Calculations on Ho3Ga5O12 garnet with HSE06 (remark: 4f levels left out) yield a calculated bandgap energy of 5.3 eV.